DFT results

crystal, symmetry, system, functional, remark, defect formation energy [eV]
Mg12 Nd1, C2/m, "neutral H_i, 26-atom supercell, Mg-rich conditions", PBEsol, "doubtful: the cells may be in different spin or electronic states, so their differences needn't come from the stated change", 0.57
Cr5 Mg1 S8, I-4m2, "neutral V_Cr (6-fold site), 28-atom cell, chemical potentials of the pure elements", PBEsol, -, 2.39
tetragonal Rb2K2OBr2, I4/mmm, "neutral K antisite on the Rb site, pure-element reservoirs, 35-atom supercell", r2SCAN, -, 0.03
Co2 Fe1 Ni4 Pd1, P-4m2, "neutral V_Pd, 32-atom cell, chemical potentials of the pure elements", BEEF-vdW, doubtful: it includes the strain energy of another functional's geometry, 1.47
Al4 Co1 Pt1 Ru2, Cmmm, "neutral Ru_Pt, 32-atom cell, chemical potentials of the pure elements", r2SCAN, -, 1.04
O8 Si1 Ti3, P2/m, "neutral V_Ti (site 1 of 2), 48-atom cell, chemical potentials of the pure elements", HSE06, doubtful: it includes the strain energy of another functional's geometry, 15.98
Hf2 In1 N1 Ti1, P4/mmm, "neutral In_Ti, 30-atom cell, chemical potentials of the pure elements", PBEsol, -, 3.24
F7 Fr1 Tl2, Cmmm, "neutral V_F (2-fold site), 30-atom cell, chemical potentials of the pure elements", HSE06, doubtful: it includes the strain energy of another functional's geometry, 3.13
As5 In6 P1, R3, "neutral As_P, 48-atom cell, chemical potentials of the pure elements", r2SCAN, -, -0.04
TaMn2Si, Fm-3m, "neutral Ta vacancy, 32-atom cell, from the pure elements", SOGGA, doubtful: it includes the strain energy of another functional's geometry, 2.98
As5 Ga6 Sb1, Pmm2, "neutral V_As (site 2 of 3), 24-atom cell, chemical potentials of the pure elements", PET-OMat-S (machine-learned potential), -, 2.74
Cu3 Rh3 S8, R-3m, "neutral V_S (next to 2 Cu and 2 Rh), 28-atom cell, chemical potentials of the pure elements", optB88-vdW, doubtful: it includes the strain energy of another functional's geometry, 1.76
Mo1 S3 Se1 Ta1, P-3m1, "neutral V_S (site 1 of 3), 36-atom cell, chemical potentials of the pure elements", rMS-RPBEl, doubtful: it includes the strain energy of another functional's geometry, 2.91
Hf3 Mn1 N1, Cmcm, "neutral V_Hf (site 1 of 2), 30-atom cell, chemical potentials of the pure elements", PBEsol, -, 4.15
Al1 Lu2 O6 Sc1, R3, "neutral V_Lu (site 1 of 2), 40-atom cell, chemical potentials of the pure elements", r2SCAN, -, 14.32
Ga1 In2 P3, Pmn2_1, "neutral P_i, 24-atom cell, chemical potentials of the pure elements", WC, -, 2.74
N8 Sc5 Y3, P2/m, "neutral Sc_Y (site 3 of 3), 32-atom cell, chemical potentials of the pure elements", HSE06, doubtful: it includes the strain energy of another functional's geometry, -0.49
Y3CuSiSe7, P63, "neutral Li interstitial, 24-atom cell, from the pure elements", r2SCAN+D3(BJ), -, 0.64
Ga1 Mg1 Ni1 Ru1, F-43m, "neutral Ni_Ru, 32-atom cell, chemical potentials of the pure elements", PBEsol, -, -0.64
As1 Br2 I1 Zn3, Pm, "neutral V_Zn (next to 1 As, 1 Br and 2 I), 28-atom cell, chemical potentials of the pure elements", PBEsol, -, 1.64
Fe1 Pt1 Rh2, P4/mmm, "neutral V_Pt, 32-atom cell, chemical potentials of the pure elements", HSE06, doubtful: it includes the strain energy of another functional's geometry, 2.96
Al3 Nb1 Ti2, Cmmm, "neutral Al_Nb, 36-atom cell, chemical potentials of the pure elements", PBEsol, -, 0.07
ordered Ga0.75Al0.25P, I2_12_12_1, "neutral Ga_Al, 32-atom cell, chemical potentials of the pure elements", r2SCAN, -, 0.43
monoclinic Mo3Re2S7Te3, Cm, "neutral S antisite on the Re site (site 1 of 2), pure-element reservoirs, 30-atom supercell", HSE06, doubtful: it includes the strain energy of another functional's geometry, 3.13